Calculated properties

According to HSE06 ΔSCF on r2SCAN+rVV10 geometries, a Si atom (in C3H9Si; bonded to 3 C, and to O of the surface) of the adsorbed product of the step O-H* + SiMe3(NMe2) → O-SiMe3* + HNMe2 on hydroxylated rutile SnO2(110), with 4.7 terminal OH and 4.7 bridging OH per nm² (surface coverage 0.78 nm⁻²) (remark: not checked against measurements; the product may have lower forms) has a Si 2p3/2 binding energy shift with respect to Si bound to one N and 3 C in gaseous (dimethylamino)trimethylsilane of -0.34 eV.